Within r²SCAN, palladium platinum telluride (Pd2PtTe4) (C2/m) is found to have an absorption of a small sphere in water (400 to 700 nm) of 24 μm²/μm³ and an absorption of a small sphere in water (700 to 1350 nm) of 3.7 μm²/μm³.